Compound, Symmetry, Theory, Modulus of rigidity (G) [GPa], Elastic modulus (E) [GPa], experimental value
Al₅Ir₂Ni₅Si₃, "R3m, no. 160", r²SCAN, 61, 165, -
famatinite Cu3SbS4, I-42m, r²SCAN, 30, 80, -
Heusler GaTiNi₂, -, r²SCAN, 57, 154, -
Ni₂NaSbTe₂, "P6₃/mmc, no. 194", r²SCAN, 29, 75, -
Rh₄SrBaAs₄, "Cmmm, no. 65", r²SCAN, 35, 92, -
Ca7BiCu16O32, P-4, r2SCAN+U, 57, 150, -
Ge₇As₅, "C2/m, no. 12", r²SCAN, 12, 29, -
Zr₉Ce₃C₈N₄, "Pmm2, no. 25", r²SCAN, 137, 334, -
Ti₄Mg₃PbO₁₂, "R3̄, no. 148", r²SCAN, 40, 97, -
α-beryllium monoxide, -, r2SCAN+U, 167, 402, "shear modulus 159 GPa (298 K, polycrystal average from single-crystal values), Young's modulus 345 GPa (ceramic, 99.5% pure)"
AlBeLuO₄, "Pnma, no. 62", PBEsol, 92, 238, -
WAs2, C2/m, r²SCAN, 95, 238, -
Ti₁₀O₁₃, "C2/m, no. 12", r²SCAN, 115, 292, -
Pd₈IrCo, "Cmmm, no. 65", r²SCAN, 68, 183, -
ZrHf₂Ge₃Sb₂Te, "P4/nmm, no. 129", r2SCAN+rVV10, 60, 141, -
La3PrSi4O5N6, P213, r²SCAN, 56, 146, -